[HSE06] Mn4Pd3Pt [No. 139], -2.4% [100] uniaxial strain: calculated band gap = 0.0 eV
[HSE06] Ni2Ir3Co3Si4 [No. 121]: calculated band gap = 0.0 eV
[HSE06] MgCd4Se2Te3 [I-4m2]: calculated band gap = 1.6 eV
[vdW-DF3-opt1] AlSeI [No. 12]: calculated band gap = 1.7 eV
[r2SCANh] AuCuSc2O4 [P-6m2], at 4 GPa: calculated band gap = 3.2 eV
[HSE06+D3(BJ)] LiSeO3F [No. 12]: calculated band gap = 6.1 eV
[LDA] trigonal barium disilicide [No. 164], -0.75% biaxial strain parallel to (11-20): calculated band gap = 0.0 eV; vs experiment: unstrained BaSi2 (phase not stated): band gap 1.3 eV (approximate value)
[HSE06] CuAgF6 [No. 149]: calculated band gap = 2.2 eV